Calculated properties

crystal, space group, functional, lowest optical phonon at the zone centre (negative if imaginary) [cm⁻¹]
hexagonal intermetallic AuZn, "P6_3/mmc, no. 194", PET-OMat-S (machine-learned potential), 69.90